[r2SCAN+rVV10] Cs3Zr2Cl9 (#12), spin polarisation off: cell volume per atom = 30 Å3/atom
[PBE] ScOsSi (#189): cell volume per atom = 15 Å3/atom
[r²SCAN] YPtGe (#36): cell volume per atom = 20 Å3/atom
[PBE] TiIrBe2 (Fm-3m): cell volume per atom = 11 Å3/atom
[r2SCAN+rVV10] NaHoF4 (P4/nbm): cell volume per atom = 13 Å3/atom
[PBEsol] LaPd2Al2 (#129): cell volume per atom = 19 Å3/atom
[r²SCAN] AuTiF6 (#65): cell volume per atom = 15 Å3/atom
[HSE06] KNaSmNbO5 (#129): cell volume per atom = 15 Å3/atom